Calculated properties

With LAK on r²SCAN geometries, we obtain for an H atom (neighbours Ga at 1.57 Å (which has 3 O); nearest O at 2.37 and 2.68 Å) at interstitial H (charge -1; as H on metal; nearest metals Ga at 1.6 Å, Ga at 2.3 Å, In at 2.5 Å, Ga at 3.0 Å and Ga at 3.2 Å) in amorphous InGaZnO4 (cooled at 270 K/ps) (remark: such values missed their lab check, which had only other elements; a learned potential made the glass; usually not the lowest form at this charge) a C_Q(²H) of 0.077 MHz and an EFG asymmetry parameter η of 0.16.